Computed values

At the ωB97M-V without VV10//ωB97X-D3(BJ) level, gaseous AlHEt (name: ethylhydridoaluminium) (remark: not checked against measurements) shows a mean static electronic polarizability volume α′ of 10.3 Å3.
At the ωB97M-V without VV10//ωB97X-D3(BJ) level, gaseous Zr(NEt2)4 (name: tetrakis(diethylamido)zirconium) (remark: not checked against measurements) shows a mean static electronic polarizability volume α′ of 41.3 Å3.
According to ωB97M-V without VV10//ωB97X-D3(BJ), gaseous InF2(OH) (name: difluoro(hydroxo)indium) (remark: not checked against measurements) has a mean static electronic polarizability volume α′ of 5.30 Å3.
According to ωB97M-V without VV10//ωB97X-D3(BJ), gaseous Rh(OAc) (name: (acetato)rhodium) (remark: not checked against measurements) has a mean static electronic polarizability volume α′ of 8.68 Å3.
At the ωB97M-V without VV10//ωB97X-D3(BJ) level, gaseous CuH(acac) (name: (acetylacetonato)hydridocopper) (remark: not checked against measurements) shows a mean static electronic polarizability volume α′ of 15.1 Å3.
At the ωB97M-V without VV10//ωB97X-D3(BJ) level, gaseous LuBr3 (name: lutetium tribromide) (remark: not checked against measurements) shows a mean static electronic polarizability volume α′ of 15.0 Å3.
At the ωB97M-V without VV10//ωB97X-D3(BJ) level, gaseous GaMe(hfac) (name: (hexafluoroacetylacetonato)(methyl)gallium) (remark: not checked against measurements) shows a mean static electronic polarizability volume α′ of 16.5 Å3.
According to ωB97M-V without VV10//ωB97X-D3(BJ), gaseous In(CH2SiMe3)Cl2 (name: dichloro(trimethylsilylmethyl)indium) (remark: not checked against measurements) has a mean static electronic polarizability volume α′ of 20.6 Å3.
According to ωB97M-V without VV10//ωB97X-D3(BJ), gaseous TaF5(PMe3) (name: pentafluoro(trimethylphosphine)tantalum) (remark: not checked against measurements) has a mean static electronic polarizability volume α′ of 15.4 Å3.
At the ωB97M-V without VV10//ωB97X-D3(BJ) level, gaseous InS (name: indium monosulfide) (remark: not checked against measurements) shows a mean static electronic polarizability volume α′ of 10.6 Å3.
According to ωB97M-V without VV10//ωB97X-D3(BJ), gaseous SiCl2(NH3) (name: amminedichlorosilicon) (remark: not checked against measurements) has a mean static electronic polarizability volume α′ of 11.1 Å3.
According to ωB97M-V without VV10//ωB97X-D3(BJ), gaseous TeS2 (name: tellurium disulfide) (remark: not checked against measurements) has a mean static electronic polarizability volume α′ of 13.3 Å3.
At the ωB97M-V without VV10//ωB97X-D3(BJ) level, gaseous MgH (name: magnesium monohydride) (remark: not checked against measurements) shows a mean static electronic polarizability volume α′ of 9.09 Å3.
At the ωB97M-V without VV10//ωB97X-D3(BJ) level, gaseous HfCp(NMe2)3 (name: (cyclopentadienyl)tris(dimethylamido)hafnium) (remark: not checked against measurements) shows a mean static electronic polarizability volume α′ of 29.2 Å3.
According to ωB97M-V without VV10//ωB97X-D3(BJ), gaseous Ga(allyl)3 (name: tris(allyl)gallium) (remark: not checked against measurements) has a mean static electronic polarizability volume α′ of 21.6 Å3.
At the ωB97M-V without VV10//ωB97X-D3(BJ) level, gaseous GeClI (name: chloroiodogermylene) (remark: not checked against measurements) shows a mean static electronic polarizability volume α′ of 12.5 Å3.
According to ωB97M-V without VV10//ωB97X-D3(BJ), gaseous SiH2(C2H4) (name: (ethylene)dihydridosilicon) (remark: not checked against measurements) has a mean static electronic polarizability volume α′ of 7.84 Å3.
At the ωB97M-V without VV10//ωB97X-D3(BJ) level, gaseous Mo(PF3)2 (name: bis(trifluorophosphine)molybdenum) (remark: not checked against measurements; a ground state's spin is unsure) shows a mean static electronic polarizability volume α′ of 14.5 Å3.
According to ωB97M-V without VV10//ωB97X-D3(BJ), gaseous HfClBr3 (name: tribromochlorohafnium) (remark: not checked against measurements) has a mean static electronic polarizability volume α′ of 17.3 Å3.
At the ωB97M-V without VV10//ωB97X-D3(BJ) level, gaseous CoCp(CNMe) (name: (cyclopentadienyl)(methyl isocyanide)cobalt) (remark: not checked against measurements) shows a mean static electronic polarizability volume α′ of 18.1 Å3.
According to ωB97M-V without VV10//ωB97X-D3(BJ), gaseous SiMe(OEt) (name: ethoxo(methyl)silicon) (remark: not checked against measurements) has a mean static electronic polarizability volume α′ of 11.5 Å3.
At the ωB97M-V without VV10//ωB97X-D3(BJ) level, gaseous InHMeCl (name: chlorohydrido(methyl)indium) (remark: not checked against measurements) shows a mean static electronic polarizability volume α′ of 9.61 Å3.
At the ωB97M-V without VV10//ωB97X-D3(BJ) level, gaseous Si(OH)3(OMe) (name: trihydroxy(methoxy)silane) (remark: not checked against measurements) shows a mean static electronic polarizability volume α′ of 7.66 Å3.
According to ωB97M-V without VV10//ωB97X-D3(BJ), gaseous GeMe3(NMe2) (name: (dimethylamino)trimethylgermane) (remark: not checked against measurements) has a mean static electronic polarizability volume α′ of 15.4 Å3.